Calculated properties

gas-phase dissociative ionization e⁻ + AlH2(iBu) → AlH2 + iBu⁺ (rearranged) + 2 e⁻ / ωB97M-V//ωB97X-D3(BJ) (remark: not checked against measurements) / thermochemical threshold energy at 0 K 9.75 eV
wurtzite Al0.75Sc0.25N with B on 8.33% of the cation sites, (0001) film at +2% biaxial strain, one quasi-random Al32Sc12B4N48 cell, uniform polarization reversal through the layered hexagonal structure / r²SCAN+rVV10 (remark: this method missed its lab check; real films switch at far lower fields) / intrinsic coercive field from the path's steepest slope (forward) 15.6 MV/cm / intrinsic coercive field from the path's steepest slope (backward) 18.0 MV/cm
gaseous B2(OH)4, name: tetrahydroxydiboron / ωB97X-D3(BJ) / B-O bond length 1.371 Å / O-H bond length 0.964 Å / B-B distance 1.720 Å
elementary step C2H6* → C2H5* + H* on the Si-terminated (011) surface of PtSi (axes b < a < c) / RPBE//rev-vdW-DF2 / energy of the transition state relative to the gas-phase reactant 1.53 eV
the gas-phase reaction BiF3 + NH3 → BiF2(NH2) + HF / PBE0-D3(BJ) (remark: not checked against measurements) / reaction enthalpy at 298 K 53.8 kJ/mol / reaction entropy at 298 K and 1 bar 13 J/(mol K)
AlCl2I on the Al-terminated (110) surface of Al3Ta / rev-vdW-DF2 (remark: this method missed its lab check on binding energies) / harmonic free energy of adsorption at 10 Pa (200 °C) -1.09 eV / harmonic free energy of adsorption at 10 Pa (300 °C) -0.82 eV / harmonic free energy of adsorption at 10 Pa (400 °C) -0.55 eV
bare monoclinic-phase ZrO2 (-111) substrate, F atom (bonded to 2 Zr of the surface) of reacted ClF3 (split into ClF (on O and Zr) and 2 × F (on Zr)), adsorbate coverage of 0.75 per nm² / r²SCAN ΔSCF on r²SCAN+rVV10 geometries (remark: its lab check passed, but had no case like this; other products may be lower) / core-level F 1s binding energy (from the vacuum level of the adsorbate-free surface, calibrated to one measured line) 689.62 eV
3-cation-layer free-standing (110) slab of NaCl-type ZnO (Fm-3m), pristine surface / r²SCAN+rVV10 (remark: not checked against measurements; it may have no barrier to the lower form; only metastable) / spacing between cation layers 1 and 2 (counted from the surface, mean of both faces) 1.423 Å
PtAl2 in Fm-3m, fluorite-type structure, in tension along [100], other stresses relaxed / r²SCAN (remark: past the first instability in r2SCAN) / transverse strain (perpendicular to the load and to [010], at 40% tensile strain) -10.8 % / transverse strain (perpendicular to the load and to [010], at 42.5% tensile strain) -11.1 % / transverse strain (perpendicular to the load and to [010], at 45% tensile strain) -11.4 % / transverse strain (perpendicular to the load and to [010], at 47.5% tensile strain) -11.7 % / transverse strain (perpendicular to the load and to [010], at 50% tensile strain) -11.9 % / transverse strain (perpendicular to the load and to [010], at 52.5% tensile strain) -12.2 %
the aqueous cleavage of the Si-O bond of SiF3-OSiF3 (a cluster model of SiO2) by acid hydrolysis with H3O⁺, 3 further explicit waters, etchant at 1 mol/L, associative path / PBE0-D3(BJ)/SMD//B3LYP-D4 (remark: this method missed its lab check; the vibrations don't confirm a saddle; probably too high, as the hydronium must stay beside the bond) / Gibbs energy of the first transition state relative to the separated reactants (Si-O forms and H transfer, 25 °C) 55.2 kJ/mol
cubic diamond (C), Be on a lattice site (BeC), defect charge -2, concentration 1e20 cm⁻³, carrier-phonon scattering not included / r²SCAN + T-matrix and Boltzmann transport (remark: this method missed its lab check on dopants that give free carriers) / mean phonon-defect scattering rate from the force-constant change alone (4 THz) 0.053 ns⁻¹ / mean phonon-defect scattering rate from the force-constant change alone (6 THz) 0.28 ns⁻¹ / mean phonon-defect scattering rate from the force-constant change alone (8 THz) 0.95 ns⁻¹ / mean phonon-defect scattering rate from the force-constant change alone (12 THz) 6.7 ns⁻¹ / mean phonon-defect scattering rate from the force-constant change alone (16 THz) 63 ns⁻¹ / mean phonon-defect scattering rate from the force-constant change alone (24 THz) 71 ns⁻¹
reaction GaBr2⁺(g) → GaBr(g) + Br⁺(g) / ωB97M-V//ωB97X-D3(BJ) (remark: not checked against measurements) / dissociation energy at 0 K 5.31 eV
an isolated pair of neutral Be and V atoms, lowest electronic state found, relative to the separate atoms / scalar-relativistic CCSD(T) (remark: not checked against measurements) / interaction energy (0.7 Å apart) 87.26 eV / interaction energy (0.8 Å apart) 51.76 eV / interaction energy (0.9 Å apart) 30.94 eV / interaction energy (1 Å apart) 19.09 eV / interaction energy (1.1 Å apart) 12.44 eV / interaction energy (1.3 Å apart) 6.274 eV
β-Si3N4(0001) bearing 6.0 NH2 groups and 6.0 NH groups per nm², reaction N-H* + Hf(OMe)4 → N-Hf(OMe)3* + MeOH (first ligand exchange), in-plane supercell area 1.50 nm² / r²SCAN+rVV10 / length of the new Hf-N bond in the product 2.02 Å
amorphous MoO3 with an OH density of 4.1 nm⁻², as a model of native Mo oxide, tetrakis(dimethylamido)hafnium adsorbed, in-plane cell area 1.46 nm² / optB88-vdW//r²SCAN+rVV10 (remark: not checked against measurements; an electron probably moves on adsorption; one patch of a glass that a learned potential made) / molecular adsorption energy (negative if bound) -2.25 eV
hexagonal VSi2 in P6222, C interstitial (C_i) / r²SCAN / relaxation volume (243-site supercell) 4.9 Å³ / distance from the defect atom to the nearest Si atom 1.93 Å / Bader charge of the C defect atom -2.76 e